Simulation summary

compound & symmetry & method & formation energy per atom [eV atom⁻¹] & experimental value \\
\hline
Ta4BeSi3As4 & Pm & r2SCAN & -0.42 & - \\
K3BaSc4AsSe7 & Cm & r2SCAN & -1.84 & - \\
Cu8Cd7PdAl8S24 & Cm & r2SCANh & -0.89 & - \\
TlIn6O9F3 & P1 & r2SCAN & -1.90 & - \\
Ag2SnF8 & C2/m & r2SCAN & -1.91 & - \\
HfWC2 & R3m & r2SCAN & -0.58 & - \\
TaS & P-6m2 & r2SCAN & -0.80 & - \\
KAlSiO4 & I-4 & r2SCAN & -3.01 & KAlSiO4 (kalsilite, P63): formation enthalpy -2111.8 kJ/mol, or -3.1268 eV/atom (298 K) \\
SrLaO(OH)Se & R-3m & optB86b-vdW & -2.48 & - \\
Y3ZrPt12 & P4/mmm & r2SCAN & -1.08 & - \\
YSc2Co12Ga3 & P6/mmm & r2SCAN & -0.21 & - \\
Bi3Ga4S4 & P312 & rev-vdW-DF2 & -0.44 & - \\
GaTiTe2 & P63/mmc & r2SCAN & -0.49 & - \\
WCoSi & Pnma & r2SCAN & -0.30 & - \\
CaAlAs & P4/nmm & r2SCAN+rVV10 & -0.76 & - \\
W3MoS8 & P-6m2 & HSE06+D3 & -0.93 & - \\
Rb3NaRuBr6 & R-3c & r2SCAN+rVV10 & -1.48 & - \\
Nb7Pb2C6 & P-3m1 & r2SCAN & -0.52 & - \\
La2Hf2O5S2 & I4/mmm & r2SCAN & -3.45 & - \\
Zr2Ta2C3N & I4/mmm & r2SCAN & -1.08 & - \\
Ni2Tl3 & P-3m1 & r2SCAN & 0.23 & - \\
CeGeAsO6 & P312 & HSE06 & -2.19 & - \\
ZrNbTe4 & Cmcm & r2SCAN+D4 & -0.75 & - \\
Sr2BiTaO6 & P21/c & r2SCAN+rVV10 & -2.83 & - \\
Ti4RuO10 & P42/mnm & r2SCAN & -2.86 & - \\
Sc6Nb3C8 & P-1 & r2SCAN & -0.70 & - \\
CsRb(SH)(SeH) & P21/m & r2SCAN+rVV10 & -0.88 & - \\
Cu5InSi2Se8 & P1 & r2SCANh & -0.42 & - \\
(SF6)(F2) & P-1 & r2SCAN+rVV10 & -1.54 & - \\
Tl2La4O4Te3 & I4/mmm & r2SCAN & -2.60 & - \\
O3-type NaFeO2 & - & r2SCAN+U & -1.80 & formation enthalpy -698 kJ/mol (trigonal, 298 K) \\
Ra6Pt2Se & C2/m & r2SCAN & -0.87 & - \\